{"compound": "TlSr2BiO6", "space_group": "C2/m", "method": "Meep, on r2SCAN with the gap of HSE06", "wire grid's extinction ratio at 248 nm [dB]": 10.7, "wire grid's transmittance at 248 nm [%]": 65}